Simulation summary

[r²SCAN] In on Hf's site near the interface of amorphous HfO2 on amorphous In3GaZn2O8, 0.0 Å into the amorphous In3GaZn2O8 from interface 1, at a site bonded to 6 O (remark: one site in one model; a metastable level in HSE06; the glass itself may hold the carrier; the same calculation in HSE06 missed its lab check): (0/-1) charge transition level above the a-In3GaZn2O8 VBM = 0.00 eV